First-principles data

Within PBEsol on r2SCAN+rVV10 geometries, a free-standing (-111) film of 6 cation layers cut from monoclinic (P21/c) Hf0.5Zr0.5O2 (Hf and Zr in alternate planes, bare, doped with 1 Ca for Hf and 1 O vacancy per 44 Å² cell, dopants in the second cation layer) (remark: the same calculation in r2SCAN+rVV10 missed its lab check; includes a move of the O vacancy to the surface) is found to have an E_seg of Ca from mid-film, negative = favorable of -0.901 eV per Ca.